Simulation summary

Crystal	Symmetry	System	Theory	Remark	A_iso(²⁹Si) [MHz]	Axial spin-dipolar term b of the ²⁹Si A-tensor (A∥ = a_iso + 2b) [MHz]
Si-I	-	(Bi_Si–Pt_Si) defect complex, charge 0, spin 1/2, about Cs symmetry, nucleus: Si with 3 Si at 2.32 to 2.35 Å and 1 Pt at 2.33 Å, 2.33 Å from the atom with the most spin	PBEsol on HSE06 geometries	the ground state is unsure; rough, as it's sensitive to the k-mesh; the isotropic part lacks core polarization	-1.35	-5.70
4H-SiC	#186	(C_Si–Mg_Si) defect complex, 4H polytype, charge -1, spin 1/2, on the quasi-cubic site of Si and the quasi-cubic site of Si, about C1 symmetry, nucleus: Si with 4 C at 1.87 to 1.92 Å, 4.29 Å from the atom with the most spin	DD-PBE0 on HSE06 geometries	the isotropic part lacks core polarization	-4.44	-3.43
zircon-type HfSiO4	-	Sn_Hf, charge -1, spin 1/2, about D2d symmetry, nucleus: Si with 4 O at 1.61 to 1.63 Å, 3.65 Å from the atom with the most spin, mean of 4 alike	DD-PBE0 on HSE06 geometries	this charge is never the stable one; the isotropic part lacks core polarization	-16.0	-1.42
low quartz (SiO2)	-	K_i, charge 0, spin 1/2, about C1 symmetry, nucleus: Si with 4 O at 1.68 to 1.75 Å, with the most spin	DD-PBE0 on HSE06 geometries	this charge is never the stable one; the isotropic part lacks core polarization	-1190	-45.7